Relaxed structures from a DFT study of interstitial O near the interface of Al2O3 on Ga-terminated GaAs(001)

They can include metastable forms and reference structures, such as a clean host or a free molecule. Learned potentials proposed many of the starting structures, and made any amorphous part.

A periodic cell (Al112As96Ga112H4O191, charge -2), relaxed in HSE06:
515
Lattice="11.3358 11.3358 0 -11.3358 11.3358 0 -0.0466 0.1965 31.2178" pbc="T T T"
Ga 8.645 8.691 0.146
Ga -2.722 8.762 0.148
Ga -8.76 8.862 0.208
O 1.741 15.418 0.249
Ga 0.163 11.193 0.326
Ga -11.227 11.303 0.254
Ga -3.162 14.125 0.263
Ga 8.183 14.09 0.251
Ga -5.672 16.786 0.345
Ga 5.809 16.845 0.312
Ga 5.218 11.722 0.517
Ga -6.047 11.849 0.466
Ga 2.882 3.148 0.597
Ga 2.866 14.225 0.976
As -1.499 4.37 1.318
As 7.003 7.266 1.433
As -1.512 15.65 1.393
As -4.295 7.303 1.483
As 1.258 18.522 1.457
As 3.966 9.936 1.575
As 1.348 1.573 1.675
As -7.242 10.114 1.678
As 9.887 10.084 1.709
As 1.176 7.122 1.781
As -1.433 10.037 1.772
As 6.942 12.796 1.842
As 1.352 12.647 1.925
As -4.362 12.831 1.88
As 4.371 15.781 1.945
As 4.299 4.421 2.036
Ga -0.143 3.046 2.94
Ga -2.853 5.769 2.884
Ga 5.556 8.689 2.934
Ga -2.909 17.111 2.877
Ga -5.751 8.644 2.988
Ga -0.102 14.297 2.975
Ga 2.692 17.196 3.005
Ga -0.048 19.909 3.026
Ga -8.596 11.525 3.138
Ga 2.709 5.875 3.19
Ga -0.044 8.597 3.216
Ga 2.857 11.301 3.243
Ga -2.874 11.398 3.182
Ga 8.437 11.409 3.169
Ga -5.65 14.312 3.346
Ga 5.712 14.305 3.316
As -7.187 7.256 4.444
As 1.33 15.703 4.433
As -1.497 18.487 4.416
As -1.479 1.595 4.466
As 1.304 4.345 4.502
As -4.197 4.464 4.544
As -1.53 7.145 4.5
As 4.214 7.28 4.508
As -10.005 10.035 4.483
As -4.346 9.985 4.524
As 6.997 9.973 4.507
As -1.488 12.918 4.512
As 1.354 10.007 4.647
As -7.159 12.866 4.609
As 4.206 12.854 4.598
As -4.202 15.796 4.561
Ga -0.079 0.136 5.881
Ga -2.855 2.98 5.946
Ga -5.748 5.827 5.871
Ga -0.085 5.768 5.928
Ga 5.61 5.833 5.909
Ga -2.925 8.561 5.932
Ga 8.44 8.561 5.889
Ga -8.566 8.654 5.908
Ga -0.07 11.487 5.942
Ga 2.742 14.299 5.917
Ga -0.074 17.11 5.875
Ga 2.723 2.959 5.958
Ga 2.795 8.604 6
Ga -5.73 11.429 5.965
Ga 5.636 11.431 5.965
Ga -2.863 14.315 5.963
As 4.193 4.388 7.326
As -1.491 10.025 7.323
As 9.857 10.024 7.297
As 7.051 12.884 7.35
As 4.19 15.727 7.308
As 1.347 18.545 7.307
As 1.33 1.507 7.367
As -1.466 4.363 7.395
As -4.354 7.188 7.375
As 1.348 7.178 7.368
As 7.027 7.197 7.374
As -7.157 10.026 7.377
As 4.206 10.037 7.397
As -4.305 12.883 7.352
As 1.347 12.882 7.376
As -1.45 15.714 7.374
Ga -2.884 11.445 8.746
Ga 8.467 11.442 8.738
Ga 5.599 14.299 8.745
Ga 2.78 17.142 8.73
Ga -0.059 19.965 8.747
Ga -0.074 2.926 8.791
Ga -2.919 5.764 8.779
Ga 2.786 5.783 8.766
Ga -5.745 8.616 8.795
Ga -0.065 8.627 8.765
Ga 5.621 8.621 8.797
Ga -8.575 11.437 8.789
Ga 2.773 11.451 8.787
Ga -5.743 14.296 8.759
Ga -0.067 14.286 8.792
Ga -2.896 17.105 8.78
As 1.374 15.714 10.147
As 1.369 4.351 10.155
As -1.5 7.205 10.174
As 4.182 7.212 10.207
As -4.296 10.044 10.171
As 1.359 10.026 10.222
As 7.059 10.048 10.175
As -1.482 12.841 10.204
As 9.855 12.83 10.214
As -7.142 12.859 10.183
As 4.203 12.871 10.182
As -4.318 15.688 10.212
As 7.009 15.685 10.217
As -1.484 18.548 10.174
As 4.164 18.547 10.209
As 1.355 21.352 10.227
Ga -0.044 5.784 11.54
Ga -0.036 17.131 11.547
Ga 2.751 2.931 11.575
Ga -5.735 5.808 11.614
Ga 5.611 5.808 11.614
Ga -2.905 8.624 11.604
Ga 8.443 8.627 11.609
Ga -5.701 11.446 11.593
Ga -0.05 11.451 11.646
Ga 5.643 11.452 11.588
Ga -2.931 14.22 11.627
Ga 8.404 14.218 11.628
Ga 2.753 14.281 11.564
Ga -0.048 0.109 11.655
Ga 2.774 8.61 11.672
Ga 2.767 19.944 11.683
As -1.436 4.328 12.925
As -1.434 15.668 12.922
As 4.149 4.365 12.955
As 1.327 7.14 13.045
As -4.352 7.27 13.043
As 6.991 7.272 13.043
As -1.458 9.99 13.049
As -7.082 10.054 13.041
As 4.258 10.057 13.031
As 1.38 12.889 13.047
As 4.146 15.703 12.96
As 1.379 1.546 13.06
As 9.882 9.991 13.061
As -4.343 12.814 13.107
As 6.995 12.814 13.111
As 1.327 18.48 13.062
Ga -2.847 5.775 14.245
Ga -2.843 17.112 14.246
Ga -0.055 2.998 14.447
Ga 2.779 5.722 14.45
Ga -8.45 11.51 14.448
Ga 2.882 11.508 14.436
Ga -5.851 14.302 14.408
Ga -0.056 14.334 14.44
Ga 5.485 14.301 14.409
Ga -0.03 8.596 14.496
Ga -2.899 11.328 14.494
Ga 8.44 11.332 14.502
Ga 2.779 17.056 14.458
Ga -0.028 19.937 14.51
Ga -5.788 8.629 14.59
Ga 5.551 8.635 14.582
As -4.346 4.461 15.584
As -4.346 15.797 15.583
As -1.492 7.051 15.835
As -9.751 9.973 15.795
As 1.585 9.963 15.782
As -1.459 12.837 15.801
As 9.877 12.842 15.811
As -1.496 18.393 15.839
As 4.004 7.231 15.883
As 4 18.563 15.895
As 1.371 4.323 15.969
As -7.222 13.002 16.003
As 4.112 12.995 15.995
As 1.364 15.658 15.966
As -4.244 9.961 16.084
As 7.089 9.965 16.086
Ga -3.116 14.237 16.893
Ga 8.219 14.243 16.902
Ga -5.723 5.843 17.043
Ga 5.61 5.847 17.038
Ga -11.105 11.541 16.994
Ga 0.227 11.527 16.98
Ga -5.518 11.743 17.223
Ga 5.814 11.743 17.23
Ga 0.166 5.973 17.346
Ga 0.166 17.319 17.34
Ga -3.131 8.025 17.354
Ga -3.139 19.366 17.355
Ga 2.382 2.734 17.639
Ga 2.38 14.056 17.617
Ga 2.639 8.59 17.707
Ga 2.636 19.937 17.71
O 0.904 7.679 17.919
O -4.334 13.116 17.887
O 6.996 13.121 17.889
O 0.9 19.026 17.922
O -4.678 7.174 17.961
O 6.657 7.171 17.962
H -6.332 16.128 18.031
H 5.013 16.111 18.032
O -10.043 12.58 18.211
O 1.295 12.565 18.193
O -0.158 10.399 18.431
O -0.162 21.75 18.44
O -2.63 3.692 18.472
O -2.622 15.021 18.462
O 4.307 8.377 18.649
O -7.032 8.394 18.651
O -6.535 11.234 18.689
O 4.793 11.228 18.691
Al -0.234 8.696 18.827
Al -0.239 20.046 18.826
O -0.078 5.065 18.937
O -1.909 8 18.868
O -0.076 16.408 18.93
O -1.916 19.352 18.868
O 2.828 3.888 19.039
O 2.83 15.214 19.014
O -9.011 9.994 19.235
O 2.333 9.975 19.22
Al -3.786 13.767 19.501
Al 7.544 13.767 19.506
Al -5.529 7.612 19.554
Al 5.803 7.606 19.559
Al -10.219 11.299 19.582
Al 1.125 11.279 19.561
Al -1.308 3.869 19.702
Al -1.302 15.201 19.686
Al -7.302 9.747 19.8
Al 4.041 9.736 19.797
Al -6.12 12.126 20.108
Al 5.206 12.116 20.114
O -4.948 15.104 20.081
O 6.378 15.108 20.082
Al -6.974 15.385 20.142
Al 4.379 15.374 20.1
Al 1.382 16.08 20.142
Al 1.374 4.75 20.171
O 4.908 17.381 20.228
O 4.905 6.031 20.256
O 1.875 6.596 20.312
O -4.41 12.084 20.317
O 6.916 12.086 20.313
O -2.198 13.63 20.31
O 9.133 13.63 20.313
O 1.88 17.925 20.3
O 0.336 3.167 20.389
O -4.002 6.897 20.406
O -5.265 9.299 20.432
O 6.074 9.303 20.419
O 0.345 14.494 20.355
O -3.999 18.23 20.399
Al -2.461 7.676 20.587
O -0.019 8.591 20.599
Al -2.462 19.016 20.585
O -0.022 19.927 20.596
O -6.984 13.561 20.706
O 4.348 13.555 20.7
Al -4.114 5.188 20.82
O -0.435 11.268 20.773
O 10.897 11.265 20.785
Al -4.1 16.519 20.805
O -2.302 4.91 20.869
O -2.288 16.239 20.855
O -9.489 12.238 21.034
O 1.859 12.21 21.003
Al 3.453 6.678 21.082
O -2.602 9.359 21.1
O 8.731 9.354 21.124
Al 3.463 18.022 21.06
O -7.486 8.433 21.165
O 3.857 8.424 21.16
Al -4.008 10.49 21.204
Al 7.324 10.492 21.201
O -7.054 11.014 21.169
O 4.28 11.005 21.183
O 3.05 4.653 21.331
O 3.076 15.976 21.291
Al 0.567 7.072 21.437
Al -1.593 12.448 21.353
Al 9.741 12.452 21.361
Al 0.562 18.397 21.419
Al -0.94 9.792 21.598
Al -0.938 21.125 21.604
Al 0.899 2.227 21.728
O 0.286 5.297 21.66
Al 0.901 13.53 21.674
O 0.305 16.615 21.653
Al -7.94 12.498 21.82
Al 3.388 12.504 21.83
O -1.443 18.455 22.038
O -1.455 7.136 22.052
O -2.758 11.554 22.222
O 8.553 11.57 22.213
Al -6.304 9.245 22.268
Al 5.011 9.248 22.272
Al -1.36 5.259 22.406
Al -1.345 16.581 22.392
O -4.595 5.184 22.532
O -4.559 16.523 22.519
O -0.58 1.824 22.633
O -0.563 13.162 22.62
O -4.861 10.309 22.835
O 6.464 10.31 22.833
O 2.165 14.054 22.828
O 2.131 2.783 22.886
O 3.538 6.553 22.949
O 3.538 17.887 22.924
O 1.053 7.662 23.047
O -5.292 7.848 23.04
O 6.048 7.858 23.024
Al 2.973 15.8 23.049
O 1.042 19.005 23.022
Al 2.947 4.519 23.125
O -4.648 13.414 23.248
O -2.326 3.839 23.304
Al -5.958 6.164 23.345
Al 5.4 6.167 23.318
O -0.578 9.669 23.32
O 6.658 13.431 23.269
O -2.3 15.162 23.291
O -0.581 21.017 23.332
O -7.346 12.159 23.442
O 3.981 12.163 23.461
Al -4.089 15.099 23.487
Al 7.224 15.113 23.523
O -7.611 9.393 23.601
O 3.716 9.374 23.617
O -6.696 15.707 23.587
O 4.616 15.705 23.639
Al -0.682 7.608 23.844
Al -3.654 11.644 23.759
Al 7.655 11.688 23.75
Al -0.696 18.941 23.832
Al 2.632 19.259 23.809
Al 2.632 7.884 23.876
Al -1.496 2.455 24.011
O -0.714 5.818 24.023
Al -1.489 13.772 24.002
O -0.708 17.141 24.022
Al -4.181 8.813 24.103
Al 7.145 8.871 24.065
O -9.826 12.008 24.289
O 1.484 11.989 24.285
Al -5.982 12.894 24.254
Al 5.326 12.928 24.293
O 8.253 10.192 24.547
Al 0.375 10.628 24.489
Al -8.261 10.887 24.459
Al 3.075 10.866 24.465
Al 0.391 22.002 24.473
O -3.073 10.146 24.552
Al 1.538 13.873 24.622
O 2.004 15.761 24.559
O -2.534 19.156 24.644
Al 1.551 2.623 24.68
O 2.038 4.475 24.687
O -2.569 7.774 24.693
O -2.567 12.706 24.835
O 8.761 12.714 24.827
O -0.18 3.086 24.945
O 1.761 9.654 25.026
O -0.175 14.396 24.961
O 1.758 20.986 24.994
O -6.036 6.27 25.091
O 5.351 6.258 25.062
O -4.473 15.519 25.132
O -4.89 11.793 25.198
O 6.419 11.811 25.201
O 6.811 15.528 25.165
Al -0.444 4.8 25.396
Al -6.275 15.74 25.352
Al 5.014 15.772 25.433
Al -0.435 16.121 25.393
Al -1.861 9.341 25.529
O -6.626 13.932 25.473
O 4.664 13.964 25.523
O 2.317 18.504 25.471
Al -1.853 20.722 25.485
O 2.325 7.161 25.553
O -0.319 8.171 25.575
O -5.214 8.927 25.619
O 6.136 8.96 25.598
O -0.323 19.465 25.584
O -0.749 10.76 25.824
O -0.718 22.092 25.82
O -7.33 11.369 25.922
O 3.99 11.381 25.925
Al 2.245 16.786 26.014
Al 1.327 19.783 26.237
O -1.972 5.103 26.288
Al 5.936 7.326 26.29
Al 1.326 8.444 26.274
O -1.903 16.45 26.334
O 2.038 2.28 26.404
Al 2.272 5.475 26.356
Al -5.482 7.313 26.358
Al -5.678 10.499 26.36
Al 5.652 10.511 26.387
Al 7.802 12.434 26.41
Al -3.545 12.485 26.417
O 2.024 13.613 26.38
Al -2.389 7.032 26.512
Al -2.302 18.437 26.481
O 3.865 4.733 26.59
Al 3.701 13.035 26.613
Al -7.617 13.059 26.593
O 3.742 16.186 26.64
Al -3.725 4.521 26.734
Al -3.7 15.919 26.7
O 0.639 16.553 26.738
O 0.542 5.191 26.784
O -4.015 6.47 26.842
O -3.924 17.839 26.76
O -3.404 14.116 27.023
O 7.89 14.059 27.021
O -2.491 8.859 27.102
O -2.442 20.232 27.077
Al -0.815 11.088 27.549
O -6.739 7.218 27.582
O 4.757 7.259 27.562
Al 10.554 11.068 27.554
O 6.721 11.437 27.584
O -4.649 11.482 27.6
O -5.251 15.898 27.731
O 2.099 20.344 27.74
O 2.101 9.042 27.758
O -6.468 9.8 27.838
O 4.8 9.831 27.833
O -2.269 12.031 27.801
O 9.088 11.993 27.79
Al 0.852 13.63 27.78
O 6.006 15.827 27.78
Al 0.89 2.282 27.868
O -0.69 3.075 27.954
O -1.396 6.865 27.991
O -10.613 11.841 28
O 0.671 11.892 28.021
O -0.667 14.505 28
O -1.369 18.245 27.998
Al -0.956 5.088 28.087
Al 4.471 5.557 28.108
Al -0.935 16.502 28.095
O 2.666 5.889 28.233
O -6.928 12.968 28.184
O 4.337 12.959 28.227
Al 4.489 16.86 28.256
Al -2.335 2.586 28.398
Al -7.586 8.534 28.391
Al 3.75 8.479 28.364
Al -2.334 14.014 28.424
O -0.346 9.678 28.455
O -0.316 21.005 28.5
O -2.773 4.465 28.658
Al -1.68 8.513 28.738
Al -6.45 11.288 28.746
O -2.754 15.855 28.734
Al 4.74 11.244 28.828
Al -1.676 19.878 28.758
Al 1.394 10.339 28.911
Al -9.888 10.358 28.895
O 1.855 14.169 29.118
O 3.012 16.706 29.1
O 1.911 2.701 29.165
Al 7.657 11.43 29.206
Al -3.632 11.488 29.214
Al -4.416 4.827 29.263
O -8.24 11.224 29.279
O 2.963 11.295 29.311
Al -4.475 16.142 29.277
Al -8.152 12.994 29.499
Al 3.124 13.049 29.543
O -0.064 5.143 29.627
Al 1.674 5.625 29.637
O 0.09 16.669 29.587
O 5.378 5.769 29.726
O -5.67 6.007 29.715
O 8.41 9.82 29.695
O -2.918 9.907 29.718
Al 1.705 15.904 29.794
O -3.05 13.222 29.877
O 8.258 13.16 29.863
O 1.128 7.247 30.144
O -7.835 8.445 30.064
O 3.631 8.487 30.064
O 5.978 11.412 30.076
O -5.298 11.461 30.076
H -0.66 0.906 30.313
O -1.693 7.761 30.432
H -0.548 12.262 30.431
O -1.557 19.059 30.465
O 1.126 10.068 30.671
O 1.185 21.524 30.683
O 2.53 4.822 30.877
O -4.418 15.62 30.943
O 6.92 15.576 30.913
Ga -0.413 6.482 30.991
O -7.325 13.334 31.002
Ga 2.164 8.506 31.129
O 3.933 13.294 31.059
Ga -0.479 17.606 31.13
